Simulation summary

r²SCAN+D3(BJ) predicts that a sheet of Sb3GaSeS3Te2 (remark: doubtful) has an EA of 4.42 eV.
MACE-MPA-0 (machine-learned potential) gives tetragonal barium strontium ruthenium oxide BaSrRuO4(1 0 0) (I4mm) (t_film = 3.9 Å) a surface energy of 0.70 J/m².
PBEsol predicts that Sn3Ge (C2/c) has an E_f of 0.05 eV per atom.
r²SCAN gives a neutral O interstitial in Ti3AlC (Pm-3m) (40-atom cell) a maximum displacement of a host atom from its unrelaxed position of 0.216 Å.
PBE gives Ga(Al)^× in trigonal gallium aluminum arsenide Ga2AlAs3 (P3m1) (24-atom host supercell) an average outward displacement of the defect's nearest neighbors of 0.013 Å and a maximum displacement of a host atom from its unrelaxed position of 0.015 Å.
PBE predicts that rhombohedral Li2O6SbTa(11-20) (R-3) (t_film = 7.8 Å) has an ionization potential (IP) of 7.16 eV.
PBEsol predicts that orthorhombic barium zirconium titanium oxide Ba2ZrTiO6 (Amm2) (remark: doubtful) has a hole conductivity effective mass (directional harmonic mean) of 1.282 mₑ.
PBE gives In6Al (C2/m) an atomic volume of 26.1 Å³ per atom.
LDA gives a neutral Al vacancy (site 4 of 7) in Al7P2As5 (R3m) (56-atom cell) (remark: doubtful: the moment doesn't fit the electron count, so bands are partly filled on this k-mesh) a M_tot per cell of 1.218 Bohr magnetons and a largest single-site spin moment (m_max) of 0.445 Bohr magnetons.
PBEsol gives the (110) surface of Ni2MnIn (Fm-3m) (6.3 Å film) an electronic DOS in a window of about ±0.2 eV centered on the Fermi energy of 0.658 states/eV per atom, a spin polarization near the Fermi level of -19.49 % and a largest single-site spin moment (m_max) of 3.619 Bohr magnetons.
rSCAN predicts that Sn(Ga) in beta-GaHO2 (Pmn2_1) (site fraction 1/8) (remark: doubtful: it includes the strain energy of another functional's geometry) has a substitutional energy of 3.11 eV.
PBEsol predicts that monoclinic aluminum tantalate(1 0 0) (C2/m) (t_film = 11.6 Å) has an EA of 3.80 eV.